DFT results

Within SevenNet-l3i5 (machine-learned potential), eulytite (Bi4Si3O12) is found to have a ΔEf of -2.02 eV per atom.
Within MACE-MPA-0+D3(BJ) (machine-learned potential), an isolated sheet of LiCN4H2O (space group P-1, triclinic) (1 layer) is found to have a ΔEf of -0.49 eV per atom.
Within DFT (PBEsol), Mg6S5Se (space group R3, rhombohedral) is found to have a ΔEf of -1.39 eV per atom.
Within MACE-MPA-0 (machine-learned potential), tetragonal ZrSrO3 is found to have a ΔEf of -3.39 eV per atom. When ZrSrO3 (Pnma) is measured, the formation enthalpy is -3.6634 eV/atom (298 K).